DFT-PBEsol gives YC2 (C2/c, No. 15) an average of the 10 shortest interatomic distances from the Y site of 2.622 angstrom.